Computed values

AlAs in F-43m, No. 216, Ti_Al at the (111) intrinsic stacking fault, charge +1 by PBEsol on r²SCAN geometries (remark: not checked against measurements) => dopant segregation energy at the site closest to the fault plane, taken from the side of the polar fault with the lower dopant energy, negative values meaning segregation is favored -0.019 eV
(100)-oriented Si$_{0.5}$Ge$_{0.5}$ with a 2×1 surface whose dimer atoms each carry one H, etch step (*GeH)(*Si)2SiH + HCl(g) → (*GeH)(*Si)SiHCl + *SiH (HCl breaking the Si-Si back bond), at the Si that starts bonded to H at 1.49, Si at 2.35, Si at 2.36 and Ge at 2.46 Å, whose 2.36 Å bond breaks, 1.22 nm² cell by transition-state theory on HSE06-D3(BJ)//r²SCAN+rVV10 with a ωB97M-V cluster correction (remark: r2SCAN+rVV10 missed its lab check on barriers; a lower path may exist; one random arrangement of the alloy) => common logarithm of the rate in s⁻¹ per empty site for crossing the barrier from the gas at 1 Torr and 25 °C -19.0, common logarithm of the rate in s⁻¹ per empty site for crossing the barrier from the gas at 1 Torr and 250 °C -9.5, common logarithm of the rate in s⁻¹ per empty site for crossing the barrier from the gas at 1 Torr and 600 °C -4.2, log₁₀ of the surface reaction rate constant k (s⁻¹) from the adsorbed state at 25 °C -12.8, log₁₀ of the surface reaction rate constant k (s⁻¹) from the adsorbed state at 250 °C -2.2